Simulation summary

formula & symmetry & system & functional & remark & result \\
\hline
reaction TaH$_2$* + H* → TaH* + H$_2$* on Si-terminated TaSi$_2$(10-12) & - & - & optB88-vdW//rev-vdW-DF2 & this method puts whole depositions too far uphill; the surface itself rearranges & energy change of the surface reaction, each species adsorbed on its own 0.83 eV \\
Σ43 (335)[1-10] symmetric tilt grain boundary in CsCl-type RuAl & - & - & r2SCAN & may depend on the cell's size & largest interstitial site radius, taken to the nearest atomic centre rather than the atom's surface 2.16 Å \\
reaction Al(CH3CH(CH2)CH3)2(N(CH3)2)* → Al(CH3CH(CH2)CH3)2* + N(CH3)2* on Al-terminated Al3Ti(110) & - & - & harmonic transition-state theory on RPBE//rev-vdW-DF2 & - & log₁₀ of the forward rate constant k$_f$ (s⁻¹) at 200 °C 6.1; log₁₀ of the forward rate constant k$_f$ (s⁻¹) at 300 °C 7.4; log₁₀ of the forward rate constant k$_f$ (s⁻¹) at 400 °C 8.3; base-10 logarithm of the per-site reverse rate constant in s⁻¹ at 300 °C and unit coverages 4.1; common logarithm of the reaction probability per molecule striking the surface from the gas at 300 °C -10.6 \\
antiparallel bilayer of SnS2 on GaSe midway between AbbA BaC and AbbA CbA stacking & - & sites lettered from the bottom, anions in capitals, strained to a common lattice & HSE06-D3(BJ) on r²SCAN+rVV10 geometries & not checked against measurements & electrostatic potential jump from the vacuum below to the vacuum above -30.5 mV \\
hexagonal Al$_3$Ir & P6$_3$/mmc & r2SCAN structure & r²SCAN with spin–orbit coupling + Boltzmann transport with a constant mean free path & not checked against measurements & orbital MR (B ⊥ I, Bλ = 100 T nm, three-axis average) 0.54 %; orbital MR (B ⊥ I, Bλ = 1000 T nm, three-axis average) 24 %; three-axis-averaged longitudinal orbital magnetoresistance at Bλ = 100 T·nm 0.084 %; three-axis-averaged longitudinal orbital magnetoresistance at Bλ = 1000 T·nm 3.2 % \\
gaseous MnI2 & - & name: manganese diiodide & ωB97M-V//ωB97X-D3(BJ) & spin-contaminated & I 5p character of the vertically ionized orbital 96 %; hole-orbital RMS radius (vertical ionisation) 2.3 Å \\
an O vacancy near the interface of amorphous SiO2 on amorphous InGaZnO4 (model 2) & - & 5.5 Å into the amorphous InGaZnO4 from interface 2, at a site bonded to 3 Ga + 1 In & HSE06 & one site in one model; one charge is only metastable; the glass itself may hold the carrier; not converged with the cell's size; a lower structure may be missing; this method missed its lab check & thermodynamic charge-state transition energy (+2/0) measured from the valence band top of amorphous InGaZnO$_4$ 3.26 eV; (+2/0) charge transition level below the CBM of amorphous InGaZnO$_4$ -0.64 eV; thermodynamic charge-state transition energy (+2/0) measured from the valence band top of amorphous SiO$_2$ 4.01 eV; (+2/0) charge transition level below the CBM of amorphous SiO$_2$ 3.46 eV \\
gaseous IrF2 & - & name: iridium difluoride & PBE0-D3(BJ)//ωB97X-D3(BJ) & not checked against measurements; includes a large, rough spin-orbit shift & EA_vert 2.50 eV; E(neutral) − E(anion) at the anion's equilibrium geometry 2.65 eV \\
polar orthorhombic (Pca21) ZrO$_2$ with Ti on 6.25% of the cation sites & - & clamped to the polar phase's (001) plane at -1% biaxial strain, in its own lowest orientation, one quasi-random Zr30Ti2O64 cell & r²SCAN+rVV10 & not checked against measurements & shortest axis of the pseudocubic unit cell 4.990 Å; median of the three pseudocubic lattice parameters 5.098 Å; max(a$_{pc}$, b$_{pc}$, c$_{pc}$) 5.212 Å \\
W(110) (clean surface) & - & H2 adsorbed on a full inhibitor layer of aniline (bound by aniline → C6H6N* + ½ H2; 2.0 per nm²), 1.48 nm² cell & r²SCAN+rVV10 & includes a rearrangement of the surface; the adsorbed molecule has a nearly broken bond & μ$_{cell}$(after adsorption) − μ$_{cell}$(before adsorption), positive for the positive end outward -0.11 e Å; Δφ on adsorption 0.14 eV; zero-point vibrational energy correction to E$_{ads}$ 0.11 eV; ΔS$_{ads}$^harm at 250 °C, 1 bar -121 J/(mol K) \\
F⁻-assisted hydrolysis of the Si–O bond in Si(OSiH$_3$)F$_2$-OSiH$_3$ (SiO$_2$ cluster model) in aqueous solution & - & 3 further explicit waters, etchant at 1 mol/L, associative path & r²SCAN-D4/SMD//B3LYP-D4 & this method missed its lab check; the change with temperature is unreliable & log10 of the pseudo-first-order Eyring rate constant per bond in s⁻¹ at 80 °C and 1 mol/L etchant 5.4 \\
N_O in the TaN(001)/a-Al$_2$O$_3$/TaN(001) stack & - & 2.1 Å from the electrode's outer plane at interface 1, at a site bonded to 2 Al + 1 Ta, 8.0×10¹³ per cm² & LAK & one site in one model; only its sign was checked against measurements & ΔSBH for electrons (positive = increase in effective work function) 0.29 eV \\
I in place of one Cu atom 3.6 Å below the Cu(100) surface & - & - & rev-vdW-DF2 & this method missed its lab check on pure metals & formation energy of substitutional I on the Cu site relative to HI(g) − 1/2 H$_2$(g) and Cu(s) 2.31 eV; solute segregation energy (zero at the corresponding site 5.4 Å deep, negative where this site is more stable) 0.09 eV \\
thermal ALD of Rh on Rh(111) from Rh(MeCp)(chd), then N2H4 & - & doses: 10 Pa for 2 s then 100 Pa for 10 s, with 5 s purges, chd: 1,3-cyclohexadiene & a mean-field microkinetic model on optB88-vdW//rev-vdW-DF2 (worse than guessing on published processes) & this model missed its lab check; the model has no sink for the precursor's carbon, so any that stays limits growth; self-limited growth & net per-cycle Rh growth at 400 °C 2.0 atoms/nm² \\
β-Ga$_2$O$_3$:Nb (C2/m, [Nb] = 9.5×10²⁰ cm⁻³, on 2.5% of Ga sites) & - & periodic array of neutral dopants, site beside 6 O, at the undoped r2SCAN lattice, site symmetry m, no spin-orbit coupling & LAK on r²SCAN geometries & not checked against measurements; one dopant per cell can't show mixed charge states; dopant states pin the Fermi level, so the carrier count is an estimate & free-electron density normalized to the dopant density (n/N$_{dop}$) 0.48 \\
the second transition state in the aqueous oxidation of the Si-Ge bond of SiHF2-GeH3 (a cluster model of SiGe) by HO2⁻ & - & 3 further explicit waters, etchant at 1 mol/L, multistep oxidation; at this point: Ge-O forms, Si-Ge breaks, O-O breaks and H transfer & ωB97M-V/SMD//B3LYP-D4 & - & Wiberg bond order (WBO) of the silicon–germanium bond to the leaving group 0.61; IAO atomic charge at the Si centre 1.51 e; partial charge on the leaving germanium from intrinsic atomic orbital analysis 0.09 e \\
cleavage of acac* into CH$_3$CCHC(CH$_3$)O* and O* on Al/Co-terminated CoAl(110) & - & acac: acetylacetonate & optB88-vdW//rev-vdW-DF2 & not checked against measurements & energy change of the surface reaction, each species adsorbed on its own -0.37 eV \\
amorphous HfO$_2$ with 6.7 OH/nm² & - & reaction [C4H9O3P]H* + HfCp(NMe2)3 → [C4H9O3P]Hf(C5H5)(NMe2)2* + HNMe2 (HfCp(NMe2)3 = (cyclopentadienyl)tris(dimethylamido)hafnium) at a full inhibitor layer of butylphosphonic acid (bound by BuPO3H2 + OH* → PC4H10O3* + H2O; 3.3 per nm²), less one molecule per cell,, 1.19 nm² cell, gas at 10 Pa & transition-state theory on optB88-vdW//r²SCAN+rVV10 & not checked against measurements; from a constrained structure, not a true saddle; one patch of a glass that a learned potential made; with estimated vibrations & log10 of the rate constant from the adsorbed state in s⁻¹ at 250 °C 4.2 \\
2H-MoS2 & P63/mmc & Nb on Mo's site, with the pure elements as reservoirs & r²SCAN+rVV10 with HSE06 band edges & not checked against measurements & ΔH$_f$ (E$_F$ = E$_{VBM}$ + E$_g$/2) -1.19 eV; defect charge state q (E$_F$ at midgap) -1 e \\
otherwise H-terminated Si(110) & - & band of the Si-H stretch of SiH bonded to three Si (3 modes per cell) at the reacting site after the step SiHCl3(g) → SiHCl2* + Cl* (at two bonded surface atoms (bare Si and bare Si)), 1.3 nm² cell & r²SCAN+rVV10 & the product may have lower forms & average length of the stretching bonds 1.490 Å; bond-projected interatomic force constant in Cartesian coordinates 16.3 eV/Å² \\
gas-phase dissociation Si(OMe)3(OEt) → Si(OMe)2(OEt) + OCH3 & - & - & r²SCAN-D4//ωB97X-D3(BJ) & not checked against measurements & BDE at 0 K 4.96 eV \\
the gas-phase dissociative ionization e⁻ + RhMeCl → RhCl⁺ + CH3 + 2 e⁻ & - & - & PBE0-D3(BJ)//ωB97X-D3(BJ) & not checked against measurements & thermochemical onset at 0 K 11.03 eV \\
GaSe monolayer, free-standing, with one top-side Se point vacancy and one Na atom & - & - & rev-vdW-DF2 on r²SCAN+rVV10 geometries & the same calculation in r2SCAN+rVV10 missed its lab check & depth of the deepest binding site below the free-atom energy (positive if bound) 1.62 eV; energy at the top of the pass-through barrier, relative to the atom far from the sheet 1.25 eV; energy relative to an adatom on the pristine sheet at its deepest site -0.79 eV; transition-state energy of through-layer migration, adatom on the pristine layer as reference 2.08 eV \\
an O vacancy in amorphous InGaZnO4 of low density (4.75 g/cm³) & - & 168-atom sample no. 6 & r²SCAN + transition-state theory & a learned potential made the glass; not checked against measurements & log₁₀(D / cm² s⁻¹) in charge state +2 at 100 °C -23.7; log₁₀(D / cm² s⁻¹) in charge state +2 at 200 °C -19.0; log₁₀(D / cm² s⁻¹) in charge state +2 at 300 °C -15.8; log₁₀(D / cm² s⁻¹) in charge state +2 at 400 °C -13.5 \\